DFT results

Ca3Al2Ge2 (Immm), electrons by r2SCAN + SOC (remark: The undoped crystal's own electrons and holes change the coefficient by 10 μV/K or more up to 10²¹ per cm³ at 300 K, up to 10²¹ at 600 K and up to 10²¹ at 900 K, and the second set's often at heavier doping and lower temperature too. Those values, of which some even have their sign reversed, hang on the overlap, and on giving electrons and holes the same relaxation time. r2SCAN can close a real gap. HSE06 gives these bands no gap) -> Seebeck coefficient at 900 K (doping 1e+18 per cm³) -4 μV/K, Seebeck coefficient at 900 K (doping 1e+19 per cm³) -4 μV/K, Seebeck coefficient at 900 K (doping 1e+20 per cm³) -3 μV/K, Seebeck coefficient at 900 K (doping 1e+21 per cm³) -1 μV/K
H6 N1 O4 P1 (I4̄2d), electrons in the conduction band by HSE06 + SOC -> Seebeck coefficient at 900 K (doping 1e+18 per cm³) -551 μV/K, Seebeck coefficient at 900 K (doping 1e+19 per cm³) -354 μV/K, Seebeck coefficient at 900 K (doping 1e+20 per cm³) -169 μV/K
ZnTe (P6422), electrons by r2SCAN + SOC (remark: The undoped crystal's own electrons and holes change the coefficient by 10 μV/K or more up to 10¹⁸ per cm³ at 900 K, and the second set's often at heavier doping and lower temperature too. Those values hang on the gap, and on giving electrons and holes the same relaxation time. r2SCAN usually makes a gap too narrow. HSE06 gives these bands a gap of 1.28 eV) -> Seebeck coefficient at 900 K (doping 1e+18 per cm³) -531 μV/K, Seebeck coefficient at 900 K (doping 1e+19 per cm³) -354 μV/K, Seebeck coefficient at 900 K (doping 1e+20 per cm³) -176 μV/K, Seebeck coefficient at 900 K (doping 1e+21 per cm³) -85 μV/K
K2 La2 O10 Ti3 (I4/mmm), hole carriers by HSE06 + SOC -> Seebeck coefficient at 900 K (doping 1e+18 per cm³) 835 μV/K, Seebeck coefficient at 900 K (doping 1e+19 per cm³) 637 μV/K, Seebeck coefficient at 900 K (doping 1e+20 per cm³) 439 μV/K, Seebeck coefficient at 900 K (doping 1e+21 per cm³) 240 μV/K
Ga1 Ge2 Na5 (P2₁/m), electrons in the conduction band by HSE06 + SOC -> Seebeck coefficient at 900 K (doping 1e+18 per cm³) -198 μV/K, Seebeck coefficient at 900 K (doping 1e+19 per cm³) -217 μV/K, Seebeck coefficient at 900 K (doping 1e+20 per cm³) -142 μV/K
Cu1 Ga1 Se3 Zn1 (Cm), electrons in the conduction band by HSE06 + SOC -> Seebeck coefficient at 900 K (doping 1e+18 per cm³) -384 μV/K, Seebeck coefficient at 900 K (doping 1e+19 per cm³) -201 μV/K, Seebeck coefficient at 900 K (doping 1e+20 per cm³) -98 μV/K
BaLaAlO4 (P212121), electrons by HSE06 + SOC -> Seebeck coefficient at 900 K (doping 1e+18 per cm³) -762 μV/K, Seebeck coefficient at 900 K (doping 1e+19 per cm³) -563 μV/K, Seebeck coefficient at 900 K (doping 1e+20 per cm³) -366 μV/K, Seebeck coefficient at 900 K (doping 1e+21 per cm³) -179 μV/K
K3ScV2O8 (P-3m1), electrons by HSE06 + SOC -> Seebeck coefficient at 900 K (doping 1e+18 per cm³) -754 μV/K, Seebeck coefficient at 900 K (doping 1e+19 per cm³) -555 μV/K, Seebeck coefficient at 900 K (doping 1e+20 per cm³) -358 μV/K, Seebeck coefficient at 900 K (doping 1e+21 per cm³) -170 μV/K
2H-SnS2 (P-3m1), holes by r2SCAN + SOC -> Seebeck coefficient at 900 K (doping 1e+18 per cm³) 843 μV/K, Seebeck coefficient at 900 K (doping 1e+19 per cm³) 645 μV/K, Seebeck coefficient at 900 K (doping 1e+20 per cm³) 448 μV/K, Seebeck coefficient at 900 K (doping 1e+21 per cm³) 258 μV/K
ZrZn (Pm-3m), holes by r2SCAN + SOC (remark: The undoped crystal's own electrons and holes change the coefficient by 10 μV/K or more up to 10²¹ per cm³ at 300 K, up to 10²¹ at 600 K and up to 10²¹ at 900 K, and the second set's often at heavier doping and lower temperature too. Those values hang on the overlap, and on giving electrons and holes the same relaxation time. HSE06 gives these bands no gap) -> Seebeck coefficient at 900 K (doping 1e+18 per cm³) 5 μV/K, Seebeck coefficient at 900 K (doping 1e+19 per cm³) 5 μV/K, Seebeck coefficient at 900 K (doping 1e+20 per cm³) 10 μV/K, Seebeck coefficient at 900 K (doping 1e+21 per cm³) 44 μV/K
As2 O6 Sr1 (P3̄1m), hole carriers by r2SCAN + SOC (remark: The holes are so heavy that they may hop rather than move in bands, which the calculation assumes) -> Seebeck coefficient at 900 K (doping 1e+18 per cm³) 917 μV/K, Seebeck coefficient at 900 K (doping 1e+19 per cm³) 718 μV/K, Seebeck coefficient at 900 K (doping 1e+20 per cm³) 520 μV/K, Seebeck coefficient at 900 K (doping 1e+21 per cm³) 322 μV/K
Ag1 Al1 Mg2 Se4 (I4̄2m), hole carriers by HSE06 + SOC -> Seebeck coefficient at 900 K (doping 1e+18 per cm³) 813 μV/K, Seebeck coefficient at 900 K (doping 1e+19 per cm³) 615 μV/K, Seebeck coefficient at 900 K (doping 1e+20 per cm³) 416 μV/K, Seebeck coefficient at 900 K (doping 1e+21 per cm³) 217 μV/K
Al1 Cu2 In1 Te4 (I4̄), electrons in the conduction band by HSE06 + SOC -> Seebeck coefficient at 900 K (doping 1e+18 per cm³) -591 μV/K, Seebeck coefficient at 900 K (doping 1e+19 per cm³) -395 μV/K, Seebeck coefficient at 900 K (doping 1e+20 per cm³) -216 μV/K, Seebeck coefficient at 900 K (doping 1e+21 per cm³) -87 μV/K
Se2 Sm1 Tl1 (R3̄m), hole carriers by r2SCAN + SOC -> Seebeck coefficient at 900 K (doping 1e+18 per cm³) 485 μV/K, Seebeck coefficient at 900 K (doping 1e+19 per cm³) 291 μV/K, Seebeck coefficient at 900 K (doping 1e+20 per cm³) 127 μV/K
Al1 N1 O1 Zn1 (Pmc2₁), electrons in the conduction band by r2SCAN + SOC -> Seebeck coefficient at 900 K (doping 1e+18 per cm³) -480 μV/K, Seebeck coefficient at 900 K (doping 1e+19 per cm³) -286 μV/K, Seebeck coefficient at 900 K (doping 1e+20 per cm³) -117 μV/K
As1 O5 Sb1 (P2₁2₁2₁), hole carriers by r2SCAN + SOC (remark: The holes are so heavy that they may hop rather than move in bands, which the calculation assumes) -> Seebeck coefficient at 900 K (doping 1e+18 per cm³) 808 μV/K, Seebeck coefficient at 900 K (doping 1e+19 per cm³) 610 μV/K, Seebeck coefficient at 900 K (doping 1e+20 per cm³) 411 μV/K, Seebeck coefficient at 900 K (doping 1e+21 per cm³) 208 μV/K
Au1 Sc1 Sn1 Te3 (P2₁/m), electrons in the conduction band by r2SCAN + SOC (remark: The undoped crystal's own electrons and holes change the coefficient by 10 μV/K or more up to 10¹⁸ per cm³ at 300 K, up to 10¹⁹ at 600 K and up to 10²⁰ at 900 K, and the second set's often at heavier doping and lower temperature too. Those values, of which some even have their sign reversed, hang on the gap, and on giving electrons and holes the same relaxation time. r2SCAN usually makes a gap too narrow. HSE06 gives these bands a gap of 0.54 eV) -> Seebeck coefficient at 900 K (doping 1e+18 per cm³) 45 μV/K, Seebeck coefficient at 900 K (doping 1e+19 per cm³) 3 μV/K, Seebeck coefficient at 900 K (doping 1e+20 per cm³) -209 μV/K, Seebeck coefficient at 900 K (doping 1e+21 per cm³) -120 μV/K
Cl3 Y2 (C2/m), hole carriers by HSE06 + SOC (remark: The holes are so heavy that they may hop rather than move in bands, which the calculation assumes) -> Seebeck coefficient at 900 K (doping 1e+18 per cm³) 102 μV/K, Seebeck coefficient at 900 K (doping 1e+19 per cm³) 579 μV/K, Seebeck coefficient at 900 K (doping 1e+20 per cm³) 398 μV/K, Seebeck coefficient at 900 K (doping 1e+21 per cm³) 194 μV/K
Ca3 Ge1 O1 (Pnma), hole carriers by r2SCAN + SOC (remark: The undoped crystal's own electrons and holes change the coefficient by 10 μV/K or more up to 10¹⁸ per cm³ at 600 K and up to 10¹⁹ at 900 K, and the second set's often at heavier doping and lower temperature too. Those values hang on the gap, and on giving electrons and holes the same relaxation time. r2SCAN usually makes a gap too narrow. HSE06 gives these bands a gap of 0.65 eV) -> Seebeck coefficient at 900 K (doping 1e+18 per cm³) 86 μV/K, Seebeck coefficient at 900 K (doping 1e+19 per cm³) 286 μV/K, Seebeck coefficient at 900 K (doping 1e+20 per cm³) 185 μV/K, Seebeck coefficient at 900 K (doping 1e+21 per cm³) 75 μV/K
O2 Tb2 Te1 (I4/mmm), electrons in the conduction band by HSE06 -> Seebeck coefficient at 900 K (doping 1e+18 per cm³) -717 μV/K, Seebeck coefficient at 900 K (doping 1e+19 per cm³) -519 μV/K, Seebeck coefficient at 900 K (doping 1e+20 per cm³) -320 μV/K, Seebeck coefficient at 900 K (doping 1e+21 per cm³) -121 μV/K
Cs3 F7 Ti1 (P4/mbm), hole carriers by r2SCAN + SOC -> Seebeck coefficient at 900 K (doping 1e+18 per cm³) 858 μV/K, Seebeck coefficient at 900 K (doping 1e+19 per cm³) 659 μV/K, Seebeck coefficient at 900 K (doping 1e+20 per cm³) 461 μV/K, Seebeck coefficient at 900 K (doping 1e+21 per cm³) 260 μV/K
stannite Ag₂ZnSnS₄, electrons in the conduction band by r2SCAN + SOC (remark: The undoped crystal's own electrons and holes change the coefficient by 10 μV/K or more up to 10¹⁸ per cm³ at 900 K, and the second set's often at heavier doping and lower temperature too. Those values hang on the gap, and on giving electrons and holes the same relaxation time. r2SCAN usually makes a gap too narrow. HSE06 gives these bands a gap of 1.34 eV) -> Seebeck coefficient at 900 K (doping 1e+18 per cm³) -317 μV/K, Seebeck coefficient at 900 K (doping 1e+19 per cm³) -224 μV/K, Seebeck coefficient at 900 K (doping 1e+20 per cm³) -93 μV/K
Ba1 Cu2 F2 Se2 Sr1 (P4mm), hole carriers by r2SCAN + SOC -> Seebeck coefficient at 900 K (doping 1e+18 per cm³) 726 μV/K, Seebeck coefficient at 900 K (doping 1e+19 per cm³) 527 μV/K, Seebeck coefficient at 900 K (doping 1e+20 per cm³) 330 μV/K, Seebeck coefficient at 900 K (doping 1e+21 per cm³) 140 μV/K
K1 O3 Pd2 (R3̄m), hole carriers by r2SCAN + SOC (remark: The undoped crystal's own electrons and holes change the coefficient by 10 μV/K or more up to 10¹⁹ per cm³ at 600 K and up to 10²⁰ at 900 K, and the second set's often at heavier doping and lower temperature too. Those values hang on the gap, and on giving electrons and holes the same relaxation time. r2SCAN usually makes a gap too narrow. HSE06 gives these bands a gap of 1.71 eV) -> Seebeck coefficient at 900 K (doping 1e+18 per cm³) 136 μV/K, Seebeck coefficient at 900 K (doping 1e+19 per cm³) 160 μV/K, Seebeck coefficient at 900 K (doping 1e+20 per cm³) 269 μV/K, Seebeck coefficient at 900 K (doping 1e+21 per cm³) 173 μV/K
Au1 Cs1 H3 N1 (C2/c), hole carriers by r2SCAN + SOC (remark: The undoped crystal's own electrons and holes change the coefficient by 10 μV/K or more up to 10¹⁸ per cm³ at 900 K, and the second set's often at heavier doping and lower temperature too. Those values hang on the gap, and on giving electrons and holes the same relaxation time. r2SCAN usually makes a gap too narrow. HSE06 gives these bands a gap of 1.08 eV) -> Seebeck coefficient at 900 K (doping 1e+18 per cm³) 526 μV/K, Seebeck coefficient at 900 K (doping 1e+19 per cm³) 429 μV/K, Seebeck coefficient at 900 K (doping 1e+20 per cm³) 234 μV/K, Seebeck coefficient at 900 K (doping 1e+21 per cm³) 77 μV/K
O12 Sc4 Ti3 (P1), hole carriers by HSE06 + SOC -> Seebeck coefficient at 900 K (doping 1e+18 per cm³) 825 μV/K, Seebeck coefficient at 900 K (doping 1e+19 per cm³) 626 μV/K, Seebeck coefficient at 900 K (doping 1e+20 per cm³) 428 μV/K, Seebeck coefficient at 900 K (doping 1e+21 per cm³) 230 μV/K
As1 Cu3 Se4 (I4̄2m), electrons in the conduction band by r2SCAN + SOC (remark: The undoped crystal's own electrons and holes change the coefficient by 10 μV/K or more up to 10²¹ per cm³ at 300 K, up to 10²¹ at 600 K and up to 10²¹ at 900 K, and the second set's often at heavier doping and lower temperature too. Those values, of which some even have their sign reversed, hang on the overlap, and on giving electrons and holes the same relaxation time. r2SCAN can close a real gap. HSE06 gives these bands no gap) -> Seebeck coefficient at 900 K (doping 1e+18 per cm³) 43 μV/K, Seebeck coefficient at 900 K (doping 1e+19 per cm³) 43 μV/K, Seebeck coefficient at 900 K (doping 1e+20 per cm³) 41 μV/K, Seebeck coefficient at 900 K (doping 1e+21 per cm³) 18 μV/K
As1 B1 F1 H4 N1 O4 (Cc), hole carriers by HSE06 + SOC (remark: The holes are so heavy that they may hop rather than move in bands, which the calculation assumes) -> Seebeck coefficient at 900 K (doping 1e+18 per cm³) 902 μV/K, Seebeck coefficient at 900 K (doping 1e+19 per cm³) 704 μV/K, Seebeck coefficient at 900 K (doping 1e+20 per cm³) 505 μV/K, Seebeck coefficient at 900 K (doping 1e+21 per cm³) 308 μV/K
C₇H₅NO₅Sr (P1̄), electrons in the conduction band by HSE06 + SOC (remark: The electrons are so heavy that they may hop rather than move in bands, which the calculation assumes) -> Seebeck coefficient at 900 K (doping 1e+18 per cm³) -786 μV/K, Seebeck coefficient at 900 K (doping 1e+19 per cm³) -588 μV/K, Seebeck coefficient at 900 K (doping 1e+20 per cm³) -389 μV/K, Seebeck coefficient at 900 K (doping 1e+21 per cm³) -188 μV/K
Ba1 Mo2 O11 Se2 (Cmc2₁), electrons in the conduction band by r2SCAN + SOC -> Seebeck coefficient at 900 K (doping 1e+18 per cm³) -737 μV/K, Seebeck coefficient at 900 K (doping 1e+19 per cm³) -538 μV/K, Seebeck coefficient at 900 K (doping 1e+20 per cm³) -340 μV/K, Seebeck coefficient at 900 K (doping 1e+21 per cm³) -137 μV/K
Ge1 Pt1 Zr1 (Pnma), hole carriers by HSE06 + SOC -> Seebeck coefficient at 900 K (doping 1e+18 per cm³) -24 μV/K, Seebeck coefficient at 900 K (doping 1e+19 per cm³) -22 μV/K, Seebeck coefficient at 900 K (doping 1e+20 per cm³) -9 μV/K, Seebeck coefficient at 900 K (doping 1e+21 per cm³) 69 μV/K
Be2 Mg1 N2 (P3̄m1), electrons in the conduction band by HSE06 + SOC -> Seebeck coefficient at 900 K (doping 1e+18 per cm³) -695 μV/K, Seebeck coefficient at 900 K (doping 1e+19 per cm³) -497 μV/K, Seebeck coefficient at 900 K (doping 1e+20 per cm³) -300 μV/K, Seebeck coefficient at 900 K (doping 1e+21 per cm³) -118 μV/K